DFT results

MgMnCo (P4mm)
functional: r2SCAN
mean Bader basin volume V_Bader of Mg: 9.1 Å^3
mean Bader basin volume V_Bader of Mn: 16.6 Å^3
mean Bader basin volume V_Bader of Co: 18.2 Å^3

SrGeIrO6 (P-31c)
functional: r2SCAN
mean Bader basin volume V_Bader of Sr: 17.6 Å^3
mean Bader basin volume V_Bader of Ge: 6.2 Å^3
mean Bader basin volume V_Bader of Ir: 10.8 Å^3
mean Bader basin volume V_Bader of O: 14.4 Å^3